First-principles data

r2SCAN run on Nb3InSn (space group P21/m) finished: DOS at the Fermi level (SOC included) = 0.48 per eV per atom